Computed values

Ca diffusion along the Σ5 (310)[001] symmetric tilt grain boundary in fcc Rh by DFT (r2SCAN) (remark: this method missed its lab check) => energy of the substitutional Ca above the most stable state of Ca there 0.00 eV, energy of the pair of substitutional Ca and a vacancy on Rh sites above the most stable state of Ca there 0.64 eV, energy of the Ca interstitial or interstitialcy above the most stable state of Ca there 0.88 eV